We ran r²SCAN on Cu_Al at the coincidence-site-lattice interface between Al-terminated θ-CuAl2(001) and Ta-terminated WC-type TaN(0001) (antisite coverage of 1 per 1.08 nm², lattice matching 3:15 (surface cells), θ = 15°, ε(TaN) = 0.1%, -3.7%) (remark: not checked against measurements; an idealized interface, with no sites tried inside the TaN; the host has moments that may be an artifact; the conductor would break within itself first; the fracture surfaces are metastable) and found that its free-surface segregation energy of an antisite atom from a substitutional site in bulk CuAl2 to the CuAl2 fracture surface (negative if bound) is -1.10 eV.